First-principles data

| Crystal | System | Theory | Remark | ²H quadrupole coupling constant C_Q [MHz] | Electric-field-gradient (EFG) asymmetry η |
|---|---|---|---|---|---|
| InGaZnO4 (amorphous, low density, 5.53 g/cm³) | H atom (neighbours Zn at 1.63 Å (which has 3 O), In at 1.89 Å (4 O); nearest O at 2.73 and 2.77 Å) at an O vacancy holding two H (charge 0; as two H on metals; the missing O was bonded to 1 In, 1 Ga and 1 Zn; nearest metals Zn at 2.6 Å, In at 2.6 Å, Ga at 2.7 Å, Zn at 2.9 Å and Zn at 3.2 Å) | r2SCAN meta-GGA | such values missed their lab check, which had only other elements; a learned potential made the glass | 0.082 | 0.12 |